DFT results

compound & symmetry & functional & result \\
\hline
Mg4Pd3Zn & P4/mmm & r2SCAN meta-GGA & average Bader volume per Mg atom 5.7 Å^3; average Bader volume per Pd atom 26.7 Å^3; average Bader volume per Zn atom 25.7 Å^3 \\
W2AlB2 & P4/mbm & r2SCAN meta-GGA & average Bader volume per W atom 15.2 Å^3; average Bader volume per Al atom 4.1 Å^3; average Bader volume per B atom 9.9 Å^3 \\
Cu5AgZn2 & Amm2 & r2SCAN meta-GGA & average Bader volume per Cu atom 12.3 Å^3; average Bader volume per Ag atom 15.7 Å^3; average Bader volume per Zn atom 12.0 Å^3 \\
Lu2PoS2 & Immm & r²SCAN+rVV10 & average Bader volume per Lu atom 14.6 Å^3; average Bader volume per Po atom 52.2 Å^3; average Bader volume per S atom 30.7 Å^3 \\
Zr6Ni16Ga7 & Fm-3m & r2SCAN meta-GGA & average Bader volume per Zr atom 14.8 Å^3; average Bader volume per Ni atom 13.3 Å^3; average Bader volume per Ga atom 12.7 Å^3 \\
Y2InGa3 & Fmmm & r2SCAN meta-GGA & average Bader volume per Y atom 17.5 Å^3; average Bader volume per In atom 28.0 Å^3; average Bader volume per Ga atom 23.6 Å^3 \\
Rb5I4Br & Immm & r²SCAN+rVV10 & average Bader volume per Rb atom 30.6 Å^3; average Bader volume per I atom 63.6 Å^3; average Bader volume per Br atom 52.0 Å^3 \\
Ga5Al2 & P4/mbm & r2SCAN meta-GGA & average Bader volume per Ga atom 19.4 Å^3; average Bader volume per Al atom 12.4 Å^3 \\
AgCd2InSe4 & I-42m & r²SCAN+rVV10 & average Bader volume per Ag atom 24.1 Å^3; average Bader volume per Cd atom 22.1 Å^3; average Bader volume per In atom 21.2 Å^3; average Bader volume per Se atom 33.6 Å^3 \\
Ba2PtGa3 & Fmmm & r2SCAN meta-GGA & average Bader volume per Ba atom 28.8 Å^3; average Bader volume per Pt atom 32.1 Å^3; average Bader volume per Ga atom 25.9 Å^3 \\
YMgZn & P63/mmc & r2SCAN meta-GGA & average Bader volume per Y atom 18.3 Å^3; average Bader volume per Mg atom 11.3 Å^3; average Bader volume per Zn atom 37.2 Å^3 \\
Ca2TiSn2O8 & C2/m & r2SCAN meta-GGA & average Bader volume per Ca atom 12.6 Å^3; average Bader volume per Ti atom 6.8 Å^3; average Bader volume per Sn atom 10.2 Å^3; average Bader volume per O atom 15.1 Å^3 \\
Ti6NbAl5 & Cmmm & r2SCAN meta-GGA & average Bader volume per Ti atom 12.8 Å^3; average Bader volume per Nb atom 20.6 Å^3; average Bader volume per Al atom 19.6 Å^3 \\
MnZn & P4/nmm & r2SCAN meta-GGA & average Bader volume per Mn atom 13.8 Å^3; average Bader volume per Zn atom 14.8 Å^3 \\
BaNiIn & P21/m & r²SCAN+rVV10 & average Bader volume per Ba atom 34.6 Å^3; average Bader volume per Ni atom 16.8 Å^3; average Bader volume per In atom 33.3 Å^3 \\
Y3Ni5Si & Imma & r2SCAN meta-GGA & average Bader volume per Y atom 14.9 Å^3; average Bader volume per Ni atom 17.6 Å^3; average Bader volume per Si atom 13.8 Å^3 \\
FeSc4Cl5 & P42/nnm & r2SCAN meta-GGA & average Bader volume per Fe atom 25.3 Å^3; average Bader volume per Sc atom 11.5 Å^3; average Bader volume per Cl atom 28.7 Å^3 \\
La3Al2Si2 & C2/m & r2SCAN meta-GGA & average Bader volume per La atom 24.6 Å^3; average Bader volume per Al atom 21.9 Å^3; average Bader volume per Si atom 29.3 Å^3 \\
KBe4P3 & P4/mmm & r2SCAN meta-GGA & average Bader volume per K atom 20.2 Å^3; average Bader volume per Be atom 2.2 Å^3; average Bader volume per P atom 32.2 Å^3 \\
ZnO & R3m & r2SCAN meta-GGA & average Bader volume per Zn atom 10.5 Å^3; average Bader volume per O atom 13.1 Å^3 \\
NiRu3Rh2 & P-1 & r2SCAN meta-GGA & average Bader volume per Ni atom 10.6 Å^3; average Bader volume per Ru atom 13.5 Å^3; average Bader volume per Rh atom 13.8 Å^3 \\
Ti4Cr4Si7 & I4/mmm & r2SCAN meta-GGA & average Bader volume per Ti atom 10.5 Å^3; average Bader volume per Cr atom 10.9 Å^3; average Bader volume per Si atom 17.3 Å^3 \\
BaPd2In4 & Pnma & r2SCAN meta-GGA & average Bader volume per Ba atom 28.7 Å^3; average Bader volume per Pd atom 24.1 Å^3; average Bader volume per In atom 23.7 Å^3 \\
NiPuF6 & R-3 & r²SCAN+U & average Bader volume per Ni atom 8.7 Å^3; average Bader volume per Pu atom 16.4 Å^3; average Bader volume per F atom 15.4 Å^3 \\
Na4BeAlSi4O12Cl & I-4 & r2SCAN meta-GGA & average Bader volume per Na atom 9.3 Å^3; average Bader volume per Be atom 1.4 Å^3; average Bader volume per Al atom 3.5 Å^3; average Bader volume per Si atom 2.8 Å^3; average Bader volume per O atom 18.8 Å^3; average Bader volume per Cl atom 46.0 Å^3 \\
CsLiThS3 & Cmcm & r²SCAN+rVV10 & average Bader volume per Cs atom 37.7 Å^3; average Bader volume per Li atom 3.5 Å^3; average Bader volume per Th atom 21.0 Å^3; average Bader volume per S atom 35.5 Å^3 \\
GaBi2 & P6/mmm & r²SCAN+rVV10 & average Bader volume per Ga atom 24.6 Å^3; average Bader volume per Bi atom 31.0 Å^3 \\
Hf3FeGa3Ge2 & P-62m & r2SCAN meta-GGA & average Bader volume per Hf atom 14.9 Å^3; average Bader volume per Fe atom 14.2 Å^3; average Bader volume per Ga atom 15.4 Å^3; average Bader volume per Ge atom 21.8 Å^3 \\
KUS2 & R-3m & r²SCAN+rVV10 & average Bader volume per K atom 20.7 Å^3; average Bader volume per U atom 21.5 Å^3; average Bader volume per S atom 31.9 Å^3 \\
CaTiF6 & Fm-3m & r2SCAN meta-GGA & average Bader volume per Ca atom 12.0 Å^3; average Bader volume per Ti atom 6.4 Å^3; average Bader volume per F atom 16.9 Å^3 \\
Cs2GeW3O12 & C2 & r2SCAN meta-GGA & average Bader volume per Cs atom 34.5 Å^3; average Bader volume per Ge atom 5.9 Å^3; average Bader volume per W atom 8.8 Å^3; average Bader volume per O atom 13.6 Å^3 \\
cubic BaSnO3 & Pm-3m & r2SCAN meta-GGA & average Bader volume per Ba atom 21.6 Å^3; average Bader volume per Sn atom 9.5 Å^3; average Bader volume per O atom 13.1 Å^3 \\